Relaxed structures from a DFT study of Se on Si's site at the Frank partial of interstitial type in Si (Fd-3m)

They can include metastable forms and reference structures, such as a clean host or a free molecule. Learned potentials proposed many of the starting structures, and made any amorphous part.

The defect in the dipole's cell (SeSi623, charge +1, net moment 1 μB), relaxed in r2SCAN:
624
Lattice="20.0514 -20.3168 -0.0005 20.2121 20.3168 -0.0013 0 0 15.3992" pbc="T T T"
Si 25.358 -12.393 0.02
Si 18.649 -9.758 0.018
Si 14.115 -9.16 0.002
Si 20.898 -9.01 0.039
Si 14.134 -6.769 0.042
Si 25.562 6.785 0.041
Si 18.801 9.015 0.038
Si 25.584 9.177 0.002
Si 21.049 9.766 0.018
Si 14.343 12.389 0.016
Si 25.372 -10.049 0.058
Si 27.657 -9.522 0.102
Si 27.651 -7.14 0.118
Si 20.923 -6.659 0.079
Si 29.916 -6.565 0.127
Si 23.203 -5.971 0.1
Si 16.369 -5.897 0.067
Si 23.245 -3.596 0.141
Si 16.382 -3.518 0.118
Si 11.8 -2.813 0.12
Si 18.66 -2.739 0.128
Si 21.035 2.748 0.128
Si 27.886 2.835 0.117
Si 23.312 3.529 0.117
Si 16.45 3.6 0.14
Si 23.329 5.909 0.066
Si 16.495 5.976 0.1
Si 9.776 6.559 0.132
Si 18.774 6.664 0.078
Si 12.04 7.138 0.119
Si 12.039 9.52 0.101
Si 14.323 10.046 0.059
Si 29.931 -4.168 0.17
Si 25.532 -2.886 0.167
Si 18.708 -0.368 0.192
Si 20.982 0.376 0.191
Si 14.163 2.892 0.167
Si 9.756 4.162 0.177
Si 25.499 -0.466 0.272
Si 14.173 0.471 0.28
Si 11.913 -0.297 0.425
Si 27.748 0.316 0.405
Si 31.37 1.454 1.398
Si 8.297 -1.34 1.472
Si 6.009 -1.136 1.597
Si 33.752 -1.078 1.611
Si 33.64 1.18 1.64
Si 5.952 1.125 1.655
Si 3.842 1.957 1.739
Si 37.816 1.985 1.729
Si 22.088 18.346 1.731
Si 19.941 19.159 1.749
Si 19.749 -19.146 1.751
Si 17.562 -15.99 1.835
Si 6.389 -4.769 1.84
Si 8.506 -3.635 1.84
Si 35.837 -1.963 1.764
Si 31.201 3.742 1.812
Si 33.322 4.826 1.828
Si 22.135 16.005 1.836
Si 24.118 -16.061 1.869
Si 19.758 -15.2 1.854
Si 26.442 -13.251 1.945
Si 13.088 -13.171 1.864
Si 19.755 -12.869 1.897
Si 15.271 -12.214 1.886
Si 21.991 -12.142 1.919
Si 15.277 -9.86 1.924
Si 10.809 -9.568 1.891
Si 17.505 -9.012 1.946
Si 10.86 -7.191 1.887
Si 33.358 -4.758 1.868
Si 35.644 -4.265 1.869
Si 6.362 4.74 1.898
Si 28.835 7.218 1.886
Si 22.198 9.028 1.945
Si 28.891 9.596 1.89
Si 24.426 9.886 1.924
Si 17.712 12.144 1.918
Si 24.435 12.243 1.886
Si 19.945 12.877 1.898
Si 13.255 13.234 1.943
Si 26.618 13.222 1.865
Si 19.943 15.208 1.854
Si 28.741 -10.441 2.031
Si 22.012 -9.806 1.961
Si 24.289 -9.179 1.986
Si 31.002 -7.5 2.035
Si 24.312 -6.815 2.023
Si 17.521 -6.652 1.988
Si 26.595 -6.196 2.046
Si 12.979 -6.027 1.971
Si 19.782 -5.88 2.007
Si 12.969 -3.593 2.035
Si 19.813 -3.518 2.049
Si 15.228 -2.736 2.05
Si 24.465 2.745 2.049
Si 19.881 3.527 2.048
Si 26.722 3.609 2.033
Si 19.916 5.89 2.006
Si 26.72 6.046 1.97
Si 13.107 6.204 2.047
Si 22.178 6.666 1.987
Si 15.387 6.821 2.022
Si 8.694 7.496 2.042
Si 15.412 9.183 1.986
Si 17.687 9.81 1.961
Si 10.956 10.437 2.031
Si 26.633 -3.788 2.085
Si 28.922 -3.147 2.131
Si 22.1 -2.788 2.067
Si 22.119 -0.412 2.123
Si 17.568 0.421 2.124
Si 17.594 2.796 2.067
Si 10.79 3.154 2.136
Si 13.069 3.797 2.083
Si 15.303 -0.341 2.177
Si 24.383 0.35 2.176
Si 28.769 -0.701 2.399
Si 10.875 0.716 2.425
Si 8.824 -0.07 3.335
Si 30.619 0.443 3.274
Si 5.033 -1.928 3.545
Se 32.511 -1.642 3.618
Si 2.878 -1.159 3.647
Si 36.817 1.178 3.646
Si 7.152 1.595 3.575
Si 34.669 1.966 3.551
Si 20.76 -18.34 3.68
Si 36.854 -1.134 3.665
Si 2.845 1.154 3.664
Si 18.936 18.349 3.678
Si 20.834 -15.997 3.774
Si 23.051 -15.259 3.797
Si 16.469 -15.22 3.766
Si 16.431 -12.898 3.808
Si 23.082 -12.945 3.841
Si 18.645 -12.096 3.826
Si 11.957 -10.223 3.816
Si 9.71 -6.539 3.802
Si 5.185 -4.217 3.756
Si 9.729 -4.15 3.788
Si 32.3 -4.023 3.842
Si 7.444 3.88 3.82
Si 29.964 4.178 3.776
Si 34.506 4.254 3.751
Si 29.989 6.566 3.8
Si 32.12 7.732 3.793
Si 27.741 10.25 3.814
Si 21.056 12.106 3.826
Si 27.788 12.614 3.794
Si 16.623 12.942 3.842
Si 23.268 12.916 3.807
Si 23.23 15.238 3.766
Si 16.659 15.254 3.798
Si 18.87 16.006 3.776
Si 25.363 -12.387 3.87
Si 25.379 -10.042 3.908
Si 18.649 -9.755 3.868
Si 14.117 -9.158 3.853
Si 20.899 -9.009 3.889
Si 14.136 -6.767 3.892
Si 20.922 -6.659 3.928
Si 23.201 -5.972 3.95
Si 16.37 -5.897 3.917
Si 23.329 5.909 3.915
Si 16.495 5.976 3.95
Si 18.774 6.664 3.928
Si 25.562 6.786 3.89
Si 18.801 9.015 3.889
Si 25.583 9.178 3.851
Si 21.049 9.766 3.867
Si 14.324 10.045 3.91
Si 14.344 12.388 3.873
Si 27.667 -9.512 3.953
Si 27.666 -7.125 3.969
Si 29.942 -6.554 3.979
Si 29.96 -4.141 4.029
Si 23.242 -3.598 3.988
Si 16.383 -3.517 3.968
Si 25.528 -2.89 4.016
Si 11.8 -2.812 3.97
Si 18.66 -2.739 3.978
Si 18.707 -0.367 4.041
Si 20.981 0.377 4.04
Si 21.034 2.748 3.977
Si 27.899 2.82 3.958
Si 14.163 2.892 4.017
Si 23.311 3.529 3.966
Si 16.45 3.6 3.99
Si 9.757 4.162 4.027
Si 9.776 6.559 3.982
Si 12.04 7.138 3.97
Si 12.039 9.52 3.953
Si 25.499 -0.473 4.132
Si 14.173 0.471 4.13
Si 11.912 -0.297 4.275
Si 27.753 0.313 4.266
Si 8.297 -1.34 5.322
Si 31.378 1.386 5.331
Si 6.009 -1.136 5.448
Si 33.661 1.154 5.421
Si 5.951 1.125 5.505
Si 19.75 -19.147 5.6
Si 35.881 -1.978 5.582
Si 33.793 -1.104 5.591
Si 3.842 1.956 5.59
Si 37.817 1.985 5.583
Si 22.087 18.346 5.582
Si 19.941 19.159 5.601
Si 24.118 -16.061 5.719
Si 17.562 -15.99 5.685
Si 19.758 -15.201 5.704
Si 13.081 -13.19 5.716
Si 19.755 -12.869 5.747
Si 15.265 -12.223 5.737
Si 10.809 -9.568 5.74
Si 10.86 -7.191 5.737
Si 6.389 -4.768 5.69
Si 35.653 -4.273 5.728
Si 8.506 -3.635 5.69
Si 31.189 3.689 5.689
Si 6.362 4.74 5.748
Si 33.308 4.801 5.688
Si 28.836 7.219 5.732
Si 28.891 9.596 5.737
Si 24.435 12.243 5.736
Si 19.945 12.877 5.748
Si 26.617 13.222 5.715
Si 19.943 15.208 5.706
Si 22.136 16.005 5.685
Si 26.442 -13.251 5.795
Si 21.99 -12.143 5.769
Si 15.274 -9.867 5.774
Si 22.011 -9.808 5.811
Si 24.288 -9.181 5.835
Si 17.503 -9.015 5.796
Si 17.519 -6.654 5.838
Si 12.979 -6.028 5.82
Si 33.367 -4.77 5.797
Si 26.722 6.048 5.816
Si 22.178 6.666 5.836
Si 22.197 9.028 5.795
Si 15.412 9.183 5.838
Si 17.687 9.81 5.812
Si 24.425 9.886 5.773
Si 17.712 12.145 5.772
Si 13.26 13.223 5.808
Si 28.741 -10.441 5.882
Si 31.004 -7.499 5.896
Si 24.309 -6.818 5.87
Si 26.591 -6.201 5.897
Si 19.782 -5.882 5.857
Si 26.625 -3.795 5.93
Si 12.969 -3.593 5.885
Si 19.813 -3.519 5.898
Si 22.1 -2.788 5.916
Si 15.228 -2.736 5.9
Si 24.467 2.747 5.896
Si 17.594 2.796 5.917
Si 19.881 3.527 5.898
Si 26.727 3.61 5.873
Si 13.069 3.797 5.933
Si 19.916 5.89 5.856
Si 13.107 6.204 5.898
Si 15.387 6.821 5.872
Si 8.695 7.496 5.891
Si 10.957 10.438 5.883
Si 28.906 -3.147 5.99
Si 22.118 -0.411 5.973
Si 15.303 -0.341 6.027
Si 17.568 0.421 5.974
Si 24.38 0.353 6.028
Si 10.79 3.154 5.986
Si 28.798 -0.709 6.262
Si 10.874 0.716 6.275
Si 8.822 -0.07 7.186
Si 30.842 0.084 7.171
Si 5.032 -1.928 7.395
Si 32.497 -1.597 7.436
Si 7.15 1.595 7.426
Si 34.643 1.925 7.391
Si 20.758 -18.342 7.531
Si 2.877 -1.159 7.499
Si 36.841 -1.142 7.521
Si 2.843 1.154 7.514
Si 36.804 1.17 7.49
Si 18.929 18.349 7.529
Si 20.831 -16 7.625
Si 23.048 -15.262 7.647
Si 16.463 -15.231 7.615
Si 5.184 -4.216 7.606
Si 9.729 -4.15 7.638
Si 29.953 4.178 7.636
Si 34.506 4.222 7.597
Si 29.981 6.566 7.647
Si 32.117 7.725 7.644
Si 27.788 12.613 7.644
Si 23.23 15.239 7.617
Si 18.872 16.006 7.628
Si 16.427 -12.907 7.657
Si 23.078 -12.949 7.692
Si 25.358 -12.393 7.72
Si 18.642 -12.1 7.676
Si 11.954 -10.228 7.665
Si 18.648 -9.759 7.717
Si 14.115 -9.162 7.703
Si 20.898 -9.011 7.739
Si 14.134 -6.77 7.742
Si 9.709 -6.54 7.652
Si 32.242 -3.888 7.684
Si 7.444 3.88 7.67
Si 25.562 6.786 7.737
Si 18.801 9.015 7.74
Si 25.583 9.178 7.7
Si 21.049 9.766 7.717
Si 27.742 10.249 7.663
Si 21.055 12.107 7.677
Si 14.346 12.382 7.735
Si 16.622 12.945 7.696
Si 23.267 12.917 7.657
Si 16.662 15.258 7.662
Si 25.372 -10.05 7.758
Si 27.657 -9.523 7.803
Si 27.652 -7.141 7.819
Si 20.922 -6.66 7.778
Si 29.916 -6.563 7.833
Si 23.202 -5.971 7.799
Si 16.369 -5.898 7.767
Si 23.244 -3.596 7.837
Si 16.382 -3.519 7.817
Si 11.8 -2.812 7.82
Si 18.66 -2.739 7.827
Si 21.035 2.748 7.826
Si 27.889 2.832 7.811
Si 23.313 3.53 7.814
Si 16.45 3.601 7.839
Si 23.329 5.91 7.764
Si 16.495 5.976 7.8
Si 9.776 6.559 7.832
Si 18.773 6.665 7.778
Si 12.04 7.138 7.82
Si 12.039 9.519 7.805
Si 14.325 10.041 7.764
Si 29.929 -4.166 7.88
Si 25.531 -2.886 7.865
Si 18.707 -0.368 7.891
Si 20.981 0.377 7.891
Si 14.163 2.892 7.867
Si 9.756 4.162 7.877
Si 25.512 -0.465 7.976
Si 14.172 0.471 7.979
Si 11.912 -0.297 8.125
Si 27.768 0.31 8.116
Si 8.294 -1.34 9.173
Si 31.383 1.356 9.161
Si 6.006 -1.137 9.3
Si 33.667 1.145 9.298
Si 19.741 -19.148 9.449
Si 35.837 -1.954 9.439
Si 33.731 -1.116 9.359
Si 5.949 1.125 9.357
Si 3.839 1.955 9.441
Si 37.806 1.979 9.431
Si 22.082 18.347 9.432
Si 17.559 -15.995 9.535
Si 6.388 -4.767 9.54
Si 8.505 -3.634 9.539
Si 31.183 3.654 9.531
Si 33.303 4.78 9.532
Si 22.136 16.005 9.537
Si 19.934 19.158 9.452
Si 24.116 -16.062 9.569
Si 19.754 -15.204 9.554
Si 26.441 -13.253 9.645
Si 13.079 -13.207 9.563
Si 19.753 -12.872 9.597
Si 15.262 -12.231 9.586
Si 21.988 -12.145 9.619
Si 15.272 -9.872 9.624
Si 10.809 -9.572 9.59
Si 17.501 -9.018 9.645
Si 10.858 -7.194 9.587
Si 33.335 -4.74 9.609
Si 35.629 -4.254 9.572
Si 6.361 4.738 9.598
Si 28.835 7.216 9.583
Si 22.197 9.028 9.645
Si 28.889 9.595 9.588
Si 24.425 9.886 9.622
Si 17.712 12.146 9.624
Si 24.435 12.244 9.586
Si 19.945 12.878 9.599
Si 26.616 13.224 9.564
Si 13.251 13.251 9.649
Si 19.944 15.209 9.558
Si 28.739 -10.443 9.731
Si 22.009 -9.81 9.661
Si 24.285 -9.184 9.685
Si 30.999 -7.498 9.743
Si 24.306 -6.82 9.721
Si 17.519 -6.656 9.687
Si 26.586 -6.203 9.747
Si 12.978 -6.03 9.67
Si 19.781 -5.883 9.706
Si 12.968 -3.594 9.735
Si 19.813 -3.519 9.748
Si 15.228 -2.737 9.749
Si 24.464 2.748 9.746
Si 19.881 3.527 9.747
Si 26.722 3.611 9.729
Si 19.916 5.89 9.706
Si 26.717 6.047 9.666
Si 13.107 6.203 9.748
Si 22.178 6.666 9.685
Si 15.388 6.819 9.724
Si 8.693 7.494 9.742
Si 15.413 9.181 9.691
Si 17.687 9.811 9.663
Si 10.954 10.439 9.732
Si 26.62 -3.795 9.782
Si 28.897 -3.149 9.838
Si 22.101 -2.789 9.766
Si 22.121 -0.413 9.821
Si 17.567 0.42 9.823
Si 17.594 2.796 9.767
Si 10.79 3.154 9.836
Si 13.069 3.797 9.783
Si 15.302 -0.342 9.877
Si 24.385 0.352 9.874
Si 28.804 -0.709 10.116
Si 10.875 0.716 10.124
Si 8.824 -0.07 11.034
Si 30.853 0.082 11.022
Si 5.026 -1.928 11.247
Si 34.648 1.937 11.248
Si 32.521 -1.586 11.281
Si 36.801 1.168 11.345
Si 7.151 1.595 11.275
Si 20.75 -18.344 11.382
Si 2.869 -1.16 11.351
Si 36.834 -1.145 11.365
Si 2.837 1.153 11.365
Si 34.505 4.229 11.449
Si 18.921 18.351 11.381
Si 20.83 -16.002 11.474
Si 23.047 -15.264 11.497
Si 16.462 -15.229 11.465
Si 16.428 -12.906 11.507
Si 23.077 -12.95 11.541
Si 18.642 -12.1 11.525
Si 11.957 -10.232 11.515
Si 9.709 -6.539 11.501
Si 5.185 -4.217 11.456
Si 9.728 -4.149 11.487
Si 32.244 -3.875 11.523
Si 7.444 3.88 11.519
Si 29.957 4.169 11.478
Si 29.985 6.561 11.496
Si 32.121 7.718 11.493
Si 27.739 10.253 11.512
Si 21.056 12.107 11.527
Si 27.786 12.616 11.493
Si 23.267 12.917 11.508
Si 16.617 12.952 11.543
Si 23.231 15.239 11.467
Si 16.65 15.265 11.499
Si 18.864 16.008 11.476
Si 25.357 -12.394 11.57
Si 25.372 -10.051 11.608
Si 18.648 -9.759 11.567
Si 14.116 -9.164 11.552
Si 20.897 -9.011 11.588
Si 14.135 -6.771 11.591
Si 20.921 -6.66 11.628
Si 23.2 -5.972 11.649
Si 16.369 -5.899 11.616
Si 23.327 5.911 11.614
Si 18.774 6.664 11.628
Si 25.56 6.787 11.588
Si 18.802 9.015 11.59
Si 25.582 9.18 11.55
Si 21.049 9.766 11.568
Si 14.322 10.051 11.611
Si 14.338 12.395 11.574
Si 27.656 -9.523 11.652
Si 27.652 -7.141 11.668
Si 29.915 -6.56 11.68
Si 29.932 -4.163 11.725
Si 23.242 -3.596 11.688
Si 16.383 -3.519 11.667
Si 25.527 -2.886 11.715
Si 11.8 -2.812 11.669
Si 18.661 -2.74 11.677
Si 18.707 -0.368 11.74
Si 20.98 0.376 11.738
Si 21.033 2.748 11.676
Si 27.889 2.829 11.663
Si 14.164 2.892 11.717
Si 23.31 3.53 11.664
Si 16.45 3.599 11.69
Si 9.756 4.162 11.726
Si 16.496 5.974 11.651
Si 9.776 6.559 11.682
Si 12.04 7.138 11.669
Si 12.038 9.52 11.652
Si 25.511 -0.464 11.825
Si 14.173 0.471 11.829
Si 11.912 -0.297 11.975
Si 27.767 0.311 11.964
Si 8.296 -1.34 13.021
Si 31.381 1.361 13.004
Si 6.008 -1.136 13.147
Si 33.728 -1.111 13.215
Si 5.95 1.125 13.205
Si 33.665 1.149 13.153
Si 19.737 -19.148 13.304
Si 35.833 -1.951 13.292
Si 3.84 1.956 13.288
Si 37.801 1.98 13.284
Si 22.074 18.347 13.287
Si 19.923 19.158 13.306
Si 24.117 -16.062 13.419
Si 17.559 -15.995 13.383
Si 19.755 -15.203 13.403
Si 13.079 -13.206 13.417
Si 19.753 -12.872 13.446
Si 15.262 -12.23 13.436
Si 10.809 -9.57 13.437
Si 10.859 -7.192 13.435
Si 6.389 -4.768 13.39
Si 33.334 -4.736 13.447
Si 35.628 -4.252 13.419
Si 8.505 -3.635 13.39
Si 31.182 3.659 13.38
Si 6.361 4.739 13.448
Si 33.303 4.782 13.384
Si 28.833 7.222 13.426
Si 28.888 9.599 13.434
Si 24.435 12.243 13.436
Si 19.943 12.879 13.447
Si 26.617 13.223 13.415
Si 19.942 15.21 13.403
Si 22.134 16.006 13.386
Si 26.441 -13.253 13.494
Si 21.988 -12.145 13.469
Si 15.272 -9.872 13.474
Si 22.01 -9.809 13.51
Si 24.286 -9.183 13.535
Si 17.501 -9.018 13.496
Si 17.519 -6.656 13.537
Si 12.979 -6.029 13.519
Si 26.717 6.048 13.516
Si 22.178 6.666 13.537
Si 22.198 9.027 13.495
Si 15.412 9.184 13.535
Si 17.687 9.813 13.511
Si 24.426 9.886 13.474
Si 17.71 12.148 13.469
Si 13.25 13.254 13.497
Si 28.739 -10.443 13.58
Si 30.999 -7.499 13.587
Si 24.306 -6.819 13.571
Si 26.587 -6.202 13.595
Si 19.781 -5.883 13.557
Si 26.621 -3.794 13.63
Si 12.968 -3.594 13.584
Si 19.813 -3.52 13.599
Si 22.101 -2.789 13.617
Si 15.228 -2.736 13.599
Si 24.463 2.748 13.596
Si 17.594 2.795 13.617
Si 19.882 3.526 13.598
Si 26.721 3.612 13.578
Si 13.069 3.797 13.632
Si 19.916 5.889 13.556
Si 13.107 6.204 13.597
Si 15.388 6.821 13.571
Si 8.693 7.495 13.591
Si 10.954 10.439 13.58
Si 28.899 -3.149 13.682
Si 22.117 -0.413 13.67
Si 15.303 -0.342 13.726
Si 17.569 0.42 13.673
Si 24.379 0.353 13.72
Si 10.79 3.154 13.686
Si 28.795 -0.706 13.965
Si 10.875 0.716 13.974
Si 8.823 -0.07 14.884
Si 30.839 0.1 14.865
Si 5.033 -1.928 15.093
Si 32.49 -1.583 15.13
Si 7.151 1.595 15.124
Si 34.636 1.927 15.11
Si 20.758 -18.342 15.228
Si 2.878 -1.159 15.196
Si 36.819 -1.142 15.22
Si 2.843 1.154 15.213
Si 36.796 1.171 15.203
Si 18.911 18.35 15.24
Si 20.831 -16 15.323
Si 23.048 -15.262 15.346
Si 16.465 -15.23 15.314
Si 5.184 -4.217 15.306
Si 9.729 -4.151 15.337
Si 29.944 4.194 15.315
Si 34.507 4.227 15.301
Si 29.975 6.577 15.343
Si 32.116 7.729 15.341
Si 27.788 12.613 15.344
Si 23.23 15.238 15.315
Si 16.656 15.263 15.339
Si 18.868 16.007 15.325
Si 16.428 -12.905 15.356
Si 23.078 -12.949 15.391
Si 18.643 -12.099 15.375
Si 11.954 -10.225 15.364
Si 9.71 -6.54 15.351
Si 32.24 -3.879 15.367
Si 7.444 3.88 15.369
Si 27.743 10.248 15.364
Si 21.056 12.106 15.375
Si 16.62 12.949 15.391
Si 23.267 12.917 15.357
